Crystal; System; Method; Remark; Activation energy from the adsorbed reactant [eV]; Saddle-point energy with respect to the gaseous reactant [eV]
reaction Ru(C6H6)(tmm)* → Ru(C6H6)* + tmm* on Ru(0001) precovered with 7.5 CO per nm²; 1.59 nm² cell, tmm: trimethylenemethane; optB88-vdW//rev-vdW-DF2; "the same calculation in rev-vdW-DF2 missed its lab check on clean surfaces' barriers; the path may rise further; only an estimate, as no saddle converged"; 4.12; 2.43